{"compound": "Al₄Fe₃VMn₄Ti₄", "space_group": "P-43m", "method": "MS2", "density of electronic states g(E) within roughly 0.4 eV on either side of the Fermi level [states/eV per atom]": 0.693, "spin polarization ratio near the Fermi energy [%]": -67.26, "largest local spin magnetic moment μ_spin [μB]": 2.942}
{"compound": "Cu₂SrB₂O₆", "space_group": "I4/mcm", "system": "Ba dopant on a Sr site (Ba_Sr), 1 in 4", "method": "DFT (PBEsol)", "remark": "not the ground state", "total spin magnetic moment of the cell [μB]": 8, "largest local spin magnetic moment μ_spin [μB]": 0.605}
{"compound": "(101) SnAlMg₄ surface", "space_group": "P4/mmm", "system": "3.9 Å film", "method": "r2SCAN meta-GGA", "density of electronic states g(E) within roughly 0.2 eV on either side of the Fermi level [states/eV per atom]": 0.543}
{"compound": "PtSn₂Se₆", "space_group": "P-31m", "method": "optB88-vdW", "remark": "doubtful", "average electron effective mass [m₀]": 0.13}
{"compound": "Co4AsSb3", "space_group": "Pmm2", "system": "neutral As interstitial, 32-atom cell", "method": "DFT (PBEsol)", "remark": "doubtful: a label or description may not fit the structure that was computed", "density of electronic states g(E) within roughly 0.4 eV on either side of the Fermi level [states/eV per atom]": 0.673}
{"compound": "Mo₅Ta₃", "space_group": "Cmmm", "system": "neutral antisite Mo on the Ta sublattice (Mo_Ta) (site 2 of 2), 32-atom cell, Mo-rich", "method": "PET-OMat-S (machine-learned potential)", "E_form [eV]": -0.18}
{"compound": "1T-TiS₂", "space_group": "P-3m1", "system": "C dopant on a S site (C_S), 1 in 18", "method": "DFT-LDA", "theoretical energy separation between the highest filled and lowest empty states [eV]": 0.000}
{"compound": "CoPt2O6", "system": "(10-10) film, about 13 Å thick (on the ordered crystal's own axes), with Se for the outermost O", "method": "r2SCAN meta-GGA", "E_vac − EF [eV]": 5.62}
{"compound": "VTiCa₂O₆", "space_group": "C2/m", "system": "neutral Ti-site vacancy (v_Ti), 40-atom cell, from the pure elements", "method": "DFT (PBEsol)", "E_form [eV]": 6.98}
{"compound": "Ag₂MgSiTe₂S₂", "space_group": "C2", "method": "r2SCAN meta-GGA", "incompressibility [GPa]": 49}
{"compound": "(10-11) Sn₄Co₃ surface", "space_group": "R-3m", "system": "10.3 Å film", "method": "DFT-LDA", "theoretical band-gap energy [eV]": 0.00}
{"compound": "Sc6Zn4CdSi", "space_group": "Cmmm", "method": "N12", "density of electronic states g(E) within roughly 0.4 eV on either side of the Fermi level [states/eV per atom]": 0.750}
{"compound": "Pt₂IrLa₃", "space_group": "C2/m", "method": "PET-MAD-S 1.6 (machine-learned potential)", "softest optical mode frequency at q = 0 (negative if unstable) [cm⁻¹]": 48.06}
{"compound": "HfZrGe2O8", "space_group": "P-1", "method": "HSE06@PBE", "theoretical band-gap energy [eV]": 4.42}
{"compound": "NbWS4", "space_group": "Cm", "system": "sheet, 1 layer", "method": "r2SCAN+D3(BJ)", "cleavage energy Ecl [J/m²]": 0.48}
{"compound": "YSO", "space_group": "Cmce", "method": "DFT (PBEsol)", "softest optical mode frequency at q = 0 (negative if unstable) [cm⁻¹]": 74.31}
{"compound": "MnK₂I₅", "space_group": "I4mm", "method": "TM", "remark": "doubtful: it includes the strain energy of another functional's geometry", "formation energy [eV/atom]": -1.11}
{"compound": "BaBr₂", "space_group": "P31m", "system": "neutral Br-site vacancy (V_Br) (11-fold site), 27-atom cell", "method": "r2SCAN meta-GGA", "theoretical widest DOS gap near the Fermi level EF [eV]": 3.695, "theoretical energy separation between the highest filled and lowest empty states [eV]": 0.337}
{"compound": "layered LiRhO2", "space_group": "R-3m", "system": "neutral Rh-on-Li antisite, 28-atom cell", "method": "v2-sregTM", "total spin magnetic moment of the cell [μB]": 1.999, "largest local spin magnetic moment μ_spin [μB]": 1.386}
{"compound": "(110) Co₂RhSc₃ surface", "space_group": "P4/mmm", "system": "8.8 Å film", "method": "HSE06 hybrid DFT", "E_vac − EF [eV]": 4.14}
{"compound": "ZnMn3O7", "space_group": "R-3", "system": "neutral O vacancy (next to 3 Mn), 44-atom cell, from the pure elements", "method": "r2SCAN meta-GGA", "remark": "not the ground state", "E_form [eV]": 3.82}
{"compound": "AuCs₅As₂", "space_group": "R-3m", "system": "Zn dopant on an Au site (Zn_Au), 1 in 4", "method": "DFT (PBEsol)", "remark": "doubtful", "ΔE_sub [eV]": 0.94}
{"compound": "Nb8Fe", "space_group": "Fmmm", "method": "HISS", "density of electronic states g(E) within roughly 0.2 eV on either side of the Fermi level [states/eV per atom]": 0.802}
{"compound": "(11-20) Nb₂Na₂Se₃S surface", "space_group": "P3m1", "system": "5.2 Å film", "method": "HISS", "electron affinity χ [eV]": 3.80}